{"compound": "tetragonal In4Pd3Ir", "space_group": "P4/mmm", "method": "r2SCAN+SOC", "formation enthalpy [eV per atom]": -0.4}
{"compound": "trigonal Sn2Sr", "space_group": "P-3m1", "method": "SG4", "lowest ω_opt(Γ) (< 0 if imaginary) [cm⁻¹]": 106.4}